## AgInSO (P2/m)
r2SCAN results
remark: doubtful: the cell and its end members may not have kept one structure
energy of mixing from AgInO2 and AgInS2 in the R-3m structure: 116.7 meV/atom